compound	symmetry	case	functional	result
Cr1 Pd1 Pt2	P4/mmm, tetragonal	-	DFT (r2SCAN)	interband ε2 (0.5 eV) 141; interband ε2 (0.75 eV) 63; interband ε2 (1 eV) 38; interband ε2 (1.25 eV) 31; interband ε2 (1.5 eV) 23; interband ε2 (2 eV) 17
Ni12CuGe3	P4/mmm	-	DFT (r2SCAN)	field gradient Vzz (Cu) -0.18 ×10²¹ V/m²; field gradient's asymmetry (Cu) 0.00; quadrupole coupling size (Cu) 0.933 MHz; highest NQR line (Cu) 0.466 MHz
Ta3CoAl2N	Fd-3m	-	DFT (r2SCAN)	states at the Fermi level 0.47 per eV per atom
Mg4 Pt1 Si2	R-3m, rhombohedral	-	DFT (r2SCAN)	absorption of a small sphere in water (400 to 700 nm) 13 μm²/μm³; absorption of a small sphere in water (700 to 1350 nm) 12 μm²/μm³
Au3 Ca2 Zn6	P-62m, hexagonal	-	DFT (r2SCAN)	absorption of a small sphere in water (400 to 700 nm) 17 μm²/μm³; absorption of a small sphere in water (700 to 1350 nm) 2.9 μm²/μm³
Cd2 Eu2 K1 Sb3	Pnma, orthorhombic	121Sb Mössbauer spectrum	r2SCAN+rVV10	mean isomer shift against InSb 0.96 mm/s
Ag1 In3 Ir1 Pd1 Y3	P-6, hexagonal	-	DFT (r2SCAN)	bulk modulus 92 GPa
Ag2 Cd1 Sn1 Te4	I-42m, tetragonal	-	r2SCAN+rVV10 shifted to the HSE06 gap	refractive index at 589 nm (across c) 2.72; refractive index at 589 nm (along c) 3.10
Al1 Ta2 Zn1	Amm2, orthorhombic	-	DFT (r2SCAN)	colour CIELAB (L*) 77; colour CIELAB (a*) -3; colour CIELAB (b*) 3; colour CIELAB (C*) 4
KNbBr6	C2/c	-	r2SCAN+rVV10	volume 32.0 Å³ per atom
Bi1 Br1 Cs1 F3	C2/m, monoclinic	-	DFT (r2SCAN)	mean Bader charge (Cs) 0.92 e; mean Bader charge (Bi) 2.08 e; mean Bader charge (Br) -0.69 e; mean Bader charge (F) -0.77 e
C14H14OSe	P-1	-	r2SCAN+rVV10	energy above hull 158 meV/atom; cohesive energy 4.95 eV/atom; density 1.60 g/cm³
Ir1 La1 Ni1	Imma, orthorhombic	-	DFT (r2SCAN)	colour CIELAB (L*) 78; colour CIELAB (a*) 5; colour CIELAB (b*) 3; colour CIELAB (C*) 6
Cu1 K1 O2 Pd1	Imma, orthorhombic	-	DFT (r2SCAN)	electrons per atom (filled shells, O 2p) 5.0; band centre from the valence band top (filled shells, O 2p) -4.24 eV
F19 Fe10 O1	P1, triclinic	-	r2SCAN+U	distance to the next valence band of its spin 0.14 eV; distance to the valence top of the other spin 0.00 eV
Cr4RhIr7	P-1	-	DFT (r2SCAN)	field gradient Vzz (Rh) 2.20 ×10²¹ V/m²; field gradient's asymmetry (Rh) 0.35
Ag3 Mg2 O16 P5	P2/c, monoclinic	-	DFT (r2SCAN)	volume 13.1 Å³ per atom
Rb2K2HgP2	R-3m	-	r2SCAN + SOC	valence spin splitting 0.00 meV; valence spin splitting coefficient α 0.00 eV Å; conduction spin splitting 0.00 meV; conduction spin splitting coefficient α 0.00 eV Å
Ag1 Au1 Ba4 O6	Cmcm, orthorhombic	-	DFT (r2SCAN)	electrons per atom (filled shells, Ag 4d) 9.7; band centre from the valence band top (filled shells, Ag 4d) -3.03 eV; electrons per atom (filled shells, Ba 5p) 5.9; band centre from the valence band top (filled shells, Ba 5p) -11.38 eV; electrons per atom (filled shells, Au 5d) 8.8; band centre from the valence band top (filled shells, Au 5d) -4.53 eV
F18 Nb3 O1 Rb5	I4cm, tetragonal	-	hybrid DFT (HSE06)	computed least direct gap 6.16 eV; computed band gap with spin-orbit coupling 6.12 eV
C26H18Cl2N2Pd	P-1, triclinic	-	hybrid DFT (HSE06)	computed least direct gap 2.57 eV; computed band gap with spin-orbit coupling 2.49 eV
CsAgPuCl6	P-31c	-	r2SCAN+U	formation energy -1.81 eV per atom
IrH2F6	P21/c	-	hybrid DFT (HSE06)	computed band gap 2.26 eV
Ga1 Mo1 Zr2	P4/mmm, tetragonal	-	DFT (r2SCAN)	resistivity times mean free path along worst axis 19.0 ×10⁻¹⁶ Ω m²